First-principles data

O vacancy that has trapped two H in amorphous InGaZnO4, mean across sites / HSE (remark: a learned potential made the glass; not checked against measurements) / vacancy-filling energy per H relative to H2 gas, with charge 0 empty and 0 filled and the Fermi energy at the conduction-band minimum (negative if favorable) 0.18 eV / vacancy-filling energy per H relative to H2 gas, with charge +2 empty and 0 filled and the Fermi energy at the conduction-band minimum (negative if favorable) 0.07 eV
H at an O vacancy site in amorphous Ga Zn oxide with Ga and Zn in the atomic ratio 2:1, mean across sites / HSE06 (relaxed in HSE06) (remark: a learned potential made the glass; not checked against measurements) / vacancy-filling energy per H relative to H2 gas, with charge 0 empty and +1 filled and the Fermi energy at the conduction-band minimum (negative if favorable) 0.17 eV / vacancy-filling energy per H relative to H2 gas, with charge +2 empty and +1 filled and the Fermi energy at the conduction-band minimum (negative if favorable) -0.94 eV